DFT results

Cu3O (P-31m)
functional: r²SCAN
calculated band-gap energy: 0.00 eV

SrVF6 (R-3m), -1% biaxial strain in the (11-20) plane
functional: r²SCANh
calculated band-gap energy: 2.25 eV